Computed values

* BaCa2Zn2CdIn (space group R-3m), 2 + 2 superlattice: rev-vdW-DF2 (remark: doubtful: it includes the strain energy of another functional's geometry) enthalpy of formation -0.30 eV atom⁻¹
* tetragonal Cu<sub>3</sub>BaSi (space group P4/nmm): MS-PBEl (remark: doubtful: it includes the strain energy of another functional's geometry) enthalpy of formation -0.08 eV atom⁻¹
* monoclinic CuPdTe<sub>2</sub>Se<sub>2</sub> (space group P2/m), 3 + 3 superlattice: PBEsol enthalpy of formation -0.18 eV atom⁻¹
* tetragonal Al<sub>2</sub>Fe<sub>4</sub>TiHf (space group P4/nmm), 2 + 2 superlattice: r2SCAN (remark: doubtful: it includes the strain energy of another functional's geometry) enthalpy of formation -0.20 eV atom⁻¹